DFT results

Q: What does GFN1-xTB (tight binding) give for Zr3PtS8 [R-3m, no. 166] (-2% (11-20) biaxial strain) (remark: doubtful)?
A: The mean electron mass is 0.80 electron masses.

Task: estimate the PBE+D4 result for K5AgS3 [P-62m, no. 189].
Answer: mean electron mass 0.32 electron masses

Task: estimate the GLLB-SC result for an ultrathin sheet of W3S4Se2 (-1.2% equibiaxial in-plane strain).
Answer: mean electron mass 0.33 electron masses

Q: What does PBE+D3(BJ) give for AuHO [Aem2] (-0.8% biaxial strain in the (100) plane) (remark: doubtful: the gap is so narrow that the bands may be inverted)?
A: The mean electron mass is 0.69 electron masses.

Task: estimate the PBEsol result for In5AlP3As3 [P3m1, no. 156].
Answer: mean electron mass 0.03 electron masses

Task: estimate the AM05 result for TiO2 [Fm-3m, no. 225] (using the ZrO2 cell parameters).
Answer: mean electron mass 0.87 electron masses
As measured, unstrained TiO2 (anatase, I41/amd) has an electron mass of 1 m_e (smallest effective mass, slightly oxygen-deficient).

Q: What does PBEsol give for Ge2SSe [P21/m] (-1.6% uniaxial strain along [100])?
A: The mean electron mass is 0.24 electron masses.

Task: estimate the PBEsol result for MgCd3Zn3Se7 [R3m, no. 160] (+4.5% (0001) biaxial strain).
Answer: mean electron mass 0.09 electron masses

Q: What does PBEsol give for SnS2 [Fd-3m]?
A: The mean electron mass is 0.40 electron masses.

Task: estimate the PBE result for TlNaTiF6 [F-43m] (remark: doubtful).
Answer: mean electron mass 8.83 electron masses

Q: What does PBE give for α-BeSO4?
A: The mean electron mass is 0.62 electron masses.

Q: What does PBE+D3 give for Mg2SnSiN4 [I-4]?
A: The mean electron mass is 0.27 electron masses.